First-principles data

## rutile TiO2 (#136)
PBE results
hole effective mass (harmonic mean over directions): 3.539 m_e
measured: TiO2 (anatase, I41/amd): hole mass = 0.8 m_e (298 K)